Computed values

| crystal | case | method | remark | ¹⁷O C_Q [MHz] | EFG asymmetry parameter η |
|---|---|---|---|---|---|
| InGaZnO4 in a low-density amorphous state at 5.53 g/cm³ | O atom (bonded to 2 Ga and 1 Zn at 1.83 to 1.92 Å), quenched structure 2, no defects | r2SCAN | such values missed their lab check; a learned potential made the glass | 5.99 | 0.27 |